Simulation summary

Be2(BH4)F3 in P21/c; r²SCAN+rVV10; formation energy -1.63 eV atom⁻¹
BLiMn₂O₄ in I4̄2m, tetragonal; r²SCAN; formation energy -2.18 eV atom⁻¹
elpasolite AlH₆K₂Li; r²SCAN; formation energy -0.36 eV atom⁻¹
IrO₄Os in Pmmm, orthorhombic; r²SCAN; formation energy -1.01 eV atom⁻¹
GeHLaRu in P4/nmm, tetragonal; r²SCAN; formation energy -0.76 eV atom⁻¹
Ni₂O₆RuSc in R3, rhombohedral; r²SCAN+U; formation energy -1.88 eV atom⁻¹
Sr2CdSn in Fm-3m; r²SCAN; formation energy -0.61 eV atom⁻¹
B₅Ca₂Ir₂Pt₇ in Cm, monoclinic; r²SCAN; formation energy -0.58 eV atom⁻¹
GaHCl2 in P-1; r²SCAN+rVV10; formation energy -0.91 eV atom⁻¹
Ni₄PdPt in C2/m, monoclinic; PBEsol; formation energy -0.01 eV atom⁻¹
B₄Mo₃Ta₂ in Pmmn, orthorhombic, no spin; PBE; formation energy -0.58 eV atom⁻¹
potassium vanadium trifluoride in P6₃/mmc, hexagonal; r²SCAN+U; formation energy -3.02 eV atom⁻¹